We ran r²SCAN with HSE06 band edges on a lithium substitutional on germanium (Li$_{\mathrm{Ge}}$) in zinc-blende Ge$_{0.5}$Si$_{0.5}$ (remark: not converged with the cell's size; a charge may not be stable) and found that its charge-state transition level (1-/2-) referenced to the VBM is 0.85 eV and its charge-state transition level (1-/2-) under the CBM is 0.25 eV.

We ran r²SCAN-D4//ωB97X-D3(BJ) on the gas-phase dissociative electron attachment e⁻ + ZnH(tBu) → ZnH + tBu⁻ (remark: not checked against measurements) and found that its thermochemical reaction threshold ΔE(0 K) is 2.49 eV.

When H2O adsorbed on a full inhibitor layer of trimethoxy(propyl)silane (bound by Si(nPr)(OMe)3 + H* → SiC5H13O2* + CH4O; 2.0 per nm²) on a-TiO$_{2}$ with an OH site density of 4.1 sites/nm² (1.46 nm² cell) is calculated with HSE06-D3(BJ)//r²SCAN+rVV10 (remark: r2SCAN+rVV10 missed its lab check on layers' densities and losses; one patch of a glass that a learned potential made; the reference surface relaxed to a lower form), the E$_{ads}$ of the molecule (negative = bound) is -0.80 eV.

We ran r²SCAN-D4/SMD//B3LYP-D4 on the aqueous oxidation of the Ge-Si bond of GeH(GeH3)2-SiH3 (a cluster model of SiGe) by HO2⁻ (3 further explicit waters, etchant at 1 mol/L, an alternative to the lowest path found, multistep oxidation) (remark: this method missed its lab check; ωB97M-V's barriers for Ge and SiGe are far above those from measured etch rates) and found that its Gibbs free energy barrier at 25 °C (largest rise from the reactants or any preceding minimum) is 31.5 kJ mol⁻¹.

When wurtzite-structure AlN containing 8.33 at.% zinc and 8.33 at.% zirconium relative to total cations ((0001) film at 0% biaxial strain, one quasi-random Al40Zn4Zr4N48 cell, single domain) is calculated with r²SCAN+rVV10, the clamped-ion piezoelectric coefficient e33 is -0.53 C/m², the e33 (internal-strain contribution) is 2.29 C/m² and the clamped-ion elastic stiffness C33 is 438 GPa.

We ran rev-vdW-DF2 on the band of the Si-Si stretch of SiH2 bonded to two Si (mixed with the motion of the slab's own bonds; the higher in wavenumber of 2 such; one mode per cell) at the reacting site after the step SiH2(g) → SiH2* (at the two atoms of one dimer (bare Si and bare Si)) on silicon (001) (clean, 2x1 reconstruction) (2.4 nm² cell) (remark: the product may have lower forms) and found that its ω$_{harm}$ is 494 1/cm.

When the reaction [C2H5O]* + Mo(PhEt)2 → [C2H5O]Mo(PhEt)* + PhEt (Mo(PhEt)2 = bis(ethylbenzene)molybdenum) at a full inhibitor layer of ethanol (bound by EtOH → C2H5O* + ½ H2; 6.7 per nm²), less one molecule per cell, on bare W(110) surface (1.48 nm² cell, gas at 10 Pa) is calculated with transition-state theory on r²SCAN+rVV10 (remark: not checked against measurements; from a constrained structure, not a true saddle; the reference layer relaxed to a lower form; with estimated vibrations), the log10 of the prefactor of the reaction from the adsorbed state in s⁻¹ at 250 °C is 11.6 and the common logarithm of the forward reaction rate coefficient (per second, from the adsorbed state) at 250 °C is -14.1.

We ran r²SCAN+rVV10 on wurtzite-structure Al$_{0.75}$Sc$_{0.25}$N containing 4.17 at.% calcium and 4.17 at.% hafnium relative to total cations (stress-free, one quasi-random Al32Sc12Hf2Ca2N48 cell) (remark: this method missed its lab check) and found that its ε$_{∞}$,⊥ is 4.97 and its high-frequency dielectric constant parallel to the c axis is 5.19.

We ran HSE06 on a selenium substitutional on oxygen (Se$_{\mathrm{O}}$) in InGaZnO$_{4}$ in P2/m, #10 (with its cations ordered, on the O site with 1 Ga + 3 In neighbours at a mean 2.15 Å, net spin 1 μB at charge +1 and 0 μB at charge 0, in a metastable form at charge +1) (remark: one charge is never the lowest (negative U); the carrier changes its orbital on the way; such barriers missed their lab check, and real ones can be far lower) and found that its classical electron trapping barrier from configuration-coordinate potential energy curves, defect charge +1 before capture is 0.30 eV, its Marcus activation energy for electron capture by the defect in charge state +1 is 0.54 eV and its Marcus-theory energy barrier to hole capture, initial charge 0 is 0.00 eV.

We ran ωB97M(2)//PBE0-D3(BJ) on the gas-phase reaction Pt(acac)2 → Pt(acac)(CH3) + CH3C(O)CHCO (acac: acetylacetonate) (remark: not checked against measurements) and found that its molar reaction enthalpy at 298 K is 315.7 kJ mol⁻¹.

When the reaction of the HF$_{2}$⁻ anion with Si(OSiH$_{3}$)$_{2}$F–OSiH$_{3}$ (model compound for SiO$_{2}$) that cleaves the Si–O linkage in water (3 further explicit waters, etchant at 1 mol/L, a second alternative to the lowest path found, associative path) is calculated with DLPNO-CCSD(T)/CBS//B3LYP-D4 plus ωB97M-V/SMD solvation (remark: this method missed its lab check), the Gibbs free energy barrier at 25 °C (largest rise from the reactants or any preceding minimum) is 56.2 kJ mol⁻¹.

We ran scalar-relativistic PBE0 on the isolated neutral Ca–Mn diatomic system (lowest electronic state found, spin-unrestricted) (remark: unlike r2SCAN's) and found that its number of spin-up minus spin-down electrons with the atoms 1.4 Å apart is 3.

When Pd2As in Cmc21 (r2SCAN structure, axes a < c < b) is calculated with r²SCAN with spin–orbit coupling + Boltzmann transport with a constant mean free path (remark: the same calculation in r2SCAN missed its lab check), the Hall carrier concentration n$_{H}$ at 295 K (from the magnitude of the mean R$_{H}$) is 3.09 ×10²² cm⁻³ and the μ$_{H}$(295 K) per nm of mean free path is 0.784 cm²/Vs.

When LaRh$_{2}$Ge$_{2}$ in I4/mmm, #139 (r2SCAN structure) is calculated with HSE06, the a-axis ρ₀λ figure of merit in the constant-mean-free-path approximation is 28.4 ×10⁻¹⁶ Ω m², the c-axis ρ₀λ figure of merit in the constant-mean-free-path approximation is 10.9 ×10⁻¹⁶ Ω m² and the ρ$_{0λ}$ from the directionally averaged conductivity in the constant-mean-free-path approximation is 18.5 ×10⁻¹⁶ Ω m².

We ran RPBE ΔSCF on r²SCAN+rVV10 geometries on a C atom (bonded to H and 2 C, and to Ir of the surface; C-C 1.42 to 1.51 Å, C-surface Ir 2.17 Å; one of 3 alike) of intact adsorbed benzene on Ir(111), with a quarter layer of O in fcc hollows (2×2) (coverage 0.98 per nm²) (remark: its lab check passed, but had no case like this; a bond of the surface opens) and found that its binding energy E$_{b}$ of the carbon 1s level with respect to the Fermi energy after calibration to one experimental line is 283.91 eV.

When Sb substituting for Si at the coincidence interface of B20 CoSi(001) with Ta-terminated WC-type TaN(0001) (substituting on the most compressed Si site, one solute atom per 1.54 nm², matched at 8:21 surface cells, rotated by 0°, TaN strained by -0.5% and -1.5%) is calculated with r²SCAN (remark: not checked against measurements; an idealized interface, with no sites tried inside the TaN; the host has moments that may be an artifact; the interface was relaxed in a higher electronic state), the bulk-to-segregation-site energy difference for the solute, substitutional in bulk CoSi as reference (negative = exothermic segregation) is 0.13 eV.